{"formula": "CdMgSeTe", "sg": "Cc, monoclinic", "case": "(010) surface plane, film thickness 13.2 Å", "xc": "PBEsol", "CBM depth below vacuum [eV]": 3.96}
{"formula": "Ba2HgSb2", "sg": "Cmc21", "case": "(100) surface, 9.7 Å film", "xc": "r2SCAN", "CBM depth below vacuum [eV]": 2.72}
{"formula": "USb2O6", "sg": "C2/m, monoclinic", "case": "atomically thin sheet, 1-layer-thick film", "xc": "TASK", "CBM depth below vacuum [eV]": 3.88}
{"formula": "Cd2OS", "sg": "Cmc21, orthorhombic", "case": "(110) surface plane, film thickness 3.5 Å", "xc": "HSE06", "CBM depth below vacuum [eV]": 3.57}
{"formula": "Cs2KIrH6", "sg": "Fm-3m", "case": "(110) surface, 6.2 Å film", "xc": "r2SCAN", "CBM depth below vacuum [eV]": 0.97}
{"formula": "alpha-GaBr2", "sg": "Pnna", "case": "(001) surface, 10.0 Å film", "xc": "HSE06", "CBM depth below vacuum [eV]": 3.03}
{"formula": "GaSF", "sg": "Pnnm, orthorhombic", "case": "atomically thin sheet, 4 ML", "xc": "HISS", "CBM depth below vacuum [eV]": 4.53}
{"formula": "TiGeO4", "case": "(100) film, about 9 Å thick (on the ordered crystal's own axes)", "xc": "TM", "CBM depth below vacuum [eV]": 4.34}